DFT results

r2SCAN+rVV10 run on hexagonal In₂Bi [P6₃/mmc] finished: shear modulus = 11 GPa, Young's modulus E = 32 GPa